The reaction Cl* + H* → HCl(g) (recombinative desorption; both atoms leave one Ge atom) with both atoms from the first of two neighbouring top atoms that aren't dimerised (GeH-Cl and GeH-H) on otherwise H-covered Si(001)-2×1, with its top two layers of Ge (2.36 nm² slab cell) was studied in HSE06-D3(BJ)//r²SCAN+rVV10 (remark: r2SCAN+rVV10 missed its lab check on barriers), where its activation energy Ea equals 1.94 eV and its reverse activation barrier measured from the adsorbed final state equals 0.77 eV.